Calculated properties

band alignment (HSE06, as a correction to r²SCAN+rVV10) run on (0001) (NH₄)₂ThW₆(S₂)₆(S₆)S₂Br₁₄ surface (R3̄, no. 148), against: water finished: height of the HSE06 conduction band edge above the water reduction level at pH 7 = 1.92 eV, band-edge overpotential for oxygen evolution χ(O₂) at pH 7 (HSE06) = -0.06 eV, HSE06 minimum band-edge margin for overall water splitting at neutral pH = -0.06 eV
DFT-r2SCAN run on Cs₂Zr₆TiTa₂C₆Bi₄ (R3̄, no. 148) finished: ρ_calc = 7.69 g/cm3, energy above the lowest-energy combination of other phases = 76 meV atom⁻¹, cohesive energy Ec = 6.03 eV/atom, total density of states (TDOS) at EF = 0.30 per eV per atom
DFT-r2SCAN run on Mg₂Ir₅ZnB₂ (P4/mbm, no. 127) finished: ρ_calc = 14.15 g/cm3, energy above the lowest-energy combination of other phases = -56 meV atom⁻¹, cohesive energy Ec = 5.79 eV/atom, total density of states (TDOS) at EF = 0.30 per eV per atom
DFT-r2SCAN run on Ni₇Pt₂₄Bi (Pm3̄m, no. 221) finished: formation energy from the elements = -0.07 eV/atom